Simulation summary

crystal; space group; case; method; remark; result
kotoite-type Mn3B2O6; -; As_O (site 2 of 2), 1 in 24; LDA; not the ground state; "net spin moment of the cell 59 μB; largest spin moment on one atom 4.843 μB"
Ni3Cu2(10-11) slab; R-3m; 6.4 Å film; PBEsol; -; "mean distance to the nearest neighbour 2.398 Å; distance between the film's outermost nuclei 5.568 Å; shortest distance between two atoms 2.363 Å"
Mg3BN3; P4/mmm; Sn_B, 1 in 4; HSEsol; -; "calculated widest gap near the Fermi level 0.448 eV; calculated gap between filled and empty levels 0.043 eV; net spin moment of the cell 0.998 μB; largest spin moment on one atom 0.153 μB"
FrLuSe2; -; thin (11-20)-oriented layer, about 8 Å thick (on the ordered crystal's own axes); HSEsol; -; ionization energy 4.7 eV
KAsS3; P1; Cl_S (2-fold site), 1 in 18; MACE-MPA-0+D3(BJ) (machine-learned potential); doubtful: it relaxed to a cell whose proportions differ from the given one's by over 8%; substitution energy -0.6 eV
Y4ZnN3; P63/mmc; N_i×, 48-atom cell; r2SCAN; -; largest shift of a host atom 0.161 Å
InGa4Bi(11-20) slab; P6/mmm; 11.8 Å film; WC; doubtful; density of states within about 0.2 eV of the Fermi level 0.472 states/eV per atom
Ti2Co2Pd(100) slab; P4/mbm; 10.1 Å film; r2SCAN; -; calculated band gap 0.0 eV
Nb4Si3; I4/mmm; -; PBEsol; -; volume 16 Å³/atom
NbWS3Se; -; atomically thin sheet; r²SCAN-L; -; density of states within about 0.4 eV of the Fermi level 0.433 states/eV per atom
MnNiV2O7; C2; -; PBEsol; not the ground state; "largest spin moment on one atom 3.813 μB; energy of mixing from Ni2V2O7 and Mn2V2O7 in the C2/m structure -3.956 meV/atom"
ScPd7Ge2; I4/mmm; -; PBEsol; -; volume 16 Å³/atom
Zr2Pd9Cu; P4/mmm; Hf_Zr, 1 in 4; PBEsol; -; density of states within about 0.4 eV of the Fermi level 0.641 states/eV per atom
Co2Ni3As2; Ibam; -; PBEsol; without LO-TO splitting; top optical phonon 340 cm-1
ordered InP0.2As0.2Sb0.6(010) slab; Imm2; 6.7 Å film; r2SCAN; -; surface energy 0.5 J/m2
Ga2Al3PAs4; R3m; Be substituting for Al (site 2 of 3), 1 in 21; r2SCAN; -; substitution energy 1.5 eV